{"compound": "CaTa4O11", "space_group": "No. 182", "method": "r2SCAN", "dominant Raman mode frequency [1/cm]": 148, "area percentage of the strongest Raman peak": 16, "absolute Raman efficiency of the dominant peak [×10⁻⁹ per cm per sr]": 120, "total Raman scattering efficiency S [×10⁻⁹ per cm per sr]": 770, "⟨ε_∞⟩": 4.74}
{"compound": "LiZnPO4", "space_group": "Pna21", "method": "r2SCAN", "dominant Raman mode frequency [1/cm]": 959, "area percentage of the strongest Raman peak": 37, "absolute Raman efficiency of the dominant peak [×10⁻⁹ per cm per sr]": 44, "total Raman scattering efficiency S [×10⁻⁹ per cm per sr]": 120, "⟨ε_∞⟩": 2.59}
{"compound": "cubic YOF", "space_group": "F-43m", "method": "r2SCAN", "dominant Raman mode frequency [1/cm]": 268, "area percentage of the strongest Raman peak": 65, "absolute Raman efficiency of the dominant peak [×10⁻⁹ per cm per sr]": 110, "total Raman scattering efficiency S [×10⁻⁹ per cm per sr]": 160, "⟨ε_∞⟩": 3.33}
{"compound": "Cd2TeS", "space_group": "P-4m2", "method": "r2SCAN+rVV10 and r2SCAN", "dominant Raman mode frequency [1/cm]": 136, "area percentage of the strongest Raman peak": 82, "absolute Raman efficiency of the dominant peak [×10⁻⁹ per cm per sr]": 1100, "total Raman scattering efficiency S [×10⁻⁹ per cm per sr]": 1300, "⟨ε_∞⟩": 6.67}
{"compound": "Y2Si(PO4)2(P2O7)", "space_group": "P21212", "method": "r2SCAN", "dominant Raman mode frequency [1/cm]": 644, "area percentage of the strongest Raman peak": 10, "absolute Raman efficiency of the dominant peak [×10⁻⁹ per cm per sr]": 15, "total Raman scattering efficiency S [×10⁻⁹ per cm per sr]": 150, "⟨ε_∞⟩": 2.51}
{"compound": "Ba2Y3Si2O8F5", "space_group": "No. 32", "method": "r2SCAN", "dominant Raman mode frequency [1/cm]": 874, "area percentage of the strongest Raman peak": 11, "absolute Raman efficiency of the dominant peak [×10⁻⁹ per cm per sr]": 12, "total Raman scattering efficiency S [×10⁻⁹ per cm per sr]": 110, "⟨ε_∞⟩": 2.89}
{"compound": "Ag2MgGeS4", "space_group": "No. 82", "method": "r2SCAN", "dominant Raman mode frequency [1/cm]": 358, "area percentage of the strongest Raman peak": 41, "absolute Raman efficiency of the dominant peak [×10⁻⁹ per cm per sr]": 2700, "total Raman scattering efficiency S [×10⁻⁹ per cm per sr]": 6700, "⟨ε_∞⟩": 5.71}
{"compound": "ordered Ga0.75Al0.25N", "space_group": "No. 215", "method": "r2SCAN", "dominant Raman mode frequency [1/cm]": 572, "area percentage of the strongest Raman peak": 74, "absolute Raman efficiency of the dominant peak [×10⁻⁹ per cm per sr]": 76, "total Raman scattering efficiency S [×10⁻⁹ per cm per sr]": 100, "⟨ε_∞⟩": 5.12}
{"compound": "InGeTe3", "space_group": "No. 162", "method": "r2SCAN+rVV10 and r2SCAN", "dominant Raman mode frequency [1/cm]": 110, "area percentage of the strongest Raman peak": 56, "absolute Raman efficiency of the dominant peak [×10⁻⁹ per cm per sr]": 36000, "total Raman scattering efficiency S [×10⁻⁹ per cm per sr]": 65000, "⟨ε_∞⟩": 11.80}
{"compound": "Zn2GaO2N", "space_group": "No. 36", "method": "r2SCAN", "dominant Raman mode frequency [1/cm]": 265, "area percentage of the strongest Raman peak": 48, "absolute Raman efficiency of the dominant peak [×10⁻⁹ per cm per sr]": 150, "total Raman scattering efficiency S [×10⁻⁹ per cm per sr]": 310, "⟨ε_∞⟩": 4.70}
{"compound": "HfTiO4", "space_group": "P-1", "method": "r2SCAN", "dominant Raman mode frequency [1/cm]": 799, "area percentage of the strongest Raman peak": 12, "absolute Raman efficiency of the dominant peak [×10⁻⁹ per cm per sr]": 240, "total Raman scattering efficiency S [×10⁻⁹ per cm per sr]": 2000, "⟨ε_∞⟩": 5.32}
{"compound": "MgZnSe2", "space_group": "P3m1", "method": "r2SCAN+rVV10 and r2SCAN", "dominant Raman mode frequency [1/cm]": 54, "area percentage of the strongest Raman peak": 57, "absolute Raman efficiency of the dominant peak [×10⁻⁹ per cm per sr]": 60, "total Raman scattering efficiency S [×10⁻⁹ per cm per sr]": 100, "⟨ε_∞⟩": 5.24}
{"compound": "beta-Al2TiO5", "method": "r2SCAN", "dominant Raman mode frequency [1/cm]": 884, "area percentage of the strongest Raman peak": 28, "absolute Raman efficiency of the dominant peak [×10⁻⁹ per cm per sr]": 230, "total Raman scattering efficiency S [×10⁻⁹ per cm per sr]": 800, "⟨ε_∞⟩": 3.85}
{"compound": "BeGeN2", "space_group": "No. 33", "method": "r2SCAN", "dominant Raman mode frequency [1/cm]": 666, "area percentage of the strongest Raman peak": 62, "absolute Raman efficiency of the dominant peak [×10⁻⁹ per cm per sr]": 450, "total Raman scattering efficiency S [×10⁻⁹ per cm per sr]": 730, "⟨ε_∞⟩": 4.92}
{"compound": "AgGaGeSe4", "space_group": "I-4", "method": "r2SCAN+rVV10 and r2SCAN", "dominant Raman mode frequency [1/cm]": 178, "area percentage of the strongest Raman peak": 29, "absolute Raman efficiency of the dominant peak [×10⁻⁹ per cm per sr]": 4900, "total Raman scattering efficiency S [×10⁻⁹ per cm per sr]": 17000, "⟨ε_∞⟩": 7.71}
{"compound": "SnS2", "space_group": "No. 227", "method": "r2SCAN", "dominant Raman mode frequency [1/cm]": 322, "area percentage of the strongest Raman peak": 97, "absolute Raman efficiency of the dominant peak [×10⁻⁹ per cm per sr]": 3000, "total Raman scattering efficiency S [×10⁻⁹ per cm per sr]": 3100, "⟨ε_∞⟩": 6.36, "expt.": "SnS2 (P-3m1): electronic permittivity 7.6 (in the basal plane, infrared reflectivity)"}
{"compound": "CdZnGe2P4", "space_group": "I-4", "method": "r2SCAN", "dominant Raman mode frequency [1/cm]": 308, "area percentage of the strongest Raman peak": 29, "absolute Raman efficiency of the dominant peak [×10⁻⁹ per cm per sr]": 2300, "total Raman scattering efficiency S [×10⁻⁹ per cm per sr]": 8000, "⟨ε_∞⟩": 10.80}
{"compound": "Ca2MgSi2O7", "space_group": "P-421m", "method": "r2SCAN", "dominant Raman mode frequency [1/cm]": 912, "area percentage of the strongest Raman peak": 31, "absolute Raman efficiency of the dominant peak [×10⁻⁹ per cm per sr]": 27, "total Raman scattering efficiency S [×10⁻⁹ per cm per sr]": 89, "⟨ε_∞⟩": 2.75}
{"compound": "C4H4Li2O6", "space_group": "No. 9", "method": "r2SCAN+rVV10 and r2SCAN", "dominant Raman mode frequency [1/cm]": 3016, "area percentage of the strongest Raman peak": 14, "absolute Raman efficiency of the dominant peak [×10⁻⁹ per cm per sr]": 43, "total Raman scattering efficiency S [×10⁻⁹ per cm per sr]": 310, "⟨ε_∞⟩": 2.43}
{"compound": "BaAg2GeSeS3", "space_group": "No. 8", "method": "r2SCAN+rVV10 and r2SCAN", "dominant Raman mode frequency [1/cm]": 368, "area percentage of the strongest Raman peak": 31, "absolute Raman efficiency of the dominant peak [×10⁻⁹ per cm per sr]": 1500, "total Raman scattering efficiency S [×10⁻⁹ per cm per sr]": 4800, "⟨ε_∞⟩": 6.35}
{"compound": "gamma-CaP2O6", "space_group": "No. 9", "method": "r2SCAN", "dominant Raman mode frequency [1/cm]": 706, "area percentage of the strongest Raman peak": 25, "absolute Raman efficiency of the dominant peak [×10⁻⁹ per cm per sr]": 39, "total Raman scattering efficiency S [×10⁻⁹ per cm per sr]": 160, "⟨ε_∞⟩": 2.50}
{"compound": "Mg2C", "space_group": "No. 225", "method": "r2SCAN", "dominant Raman mode frequency [1/cm]": 381, "area percentage of the strongest Raman peak": 100, "absolute Raman efficiency of the dominant peak [×10⁻⁹ per cm per sr]": 130, "total Raman scattering efficiency S [×10⁻⁹ per cm per sr]": 130, "⟨ε_∞⟩": 7.74}
{"compound": "LaZn2PN4", "space_group": "I-42m", "method": "r2SCAN", "dominant Raman mode frequency [1/cm]": 445, "area percentage of the strongest Raman peak": 27, "absolute Raman efficiency of the dominant peak [×10⁻⁹ per cm per sr]": 72, "total Raman scattering efficiency S [×10⁻⁹ per cm per sr]": 270, "⟨ε_∞⟩": 6.28}
{"compound": "Cd3SeS2", "space_group": "No. 43", "method": "r2SCAN+rVV10 and r2SCAN", "dominant Raman mode frequency [1/cm]": 247, "area percentage of the strongest Raman peak": 12, "absolute Raman efficiency of the dominant peak [×10⁻⁹ per cm per sr]": 32, "total Raman scattering efficiency S [×10⁻⁹ per cm per sr]": 270, "⟨ε_∞⟩": 5.83}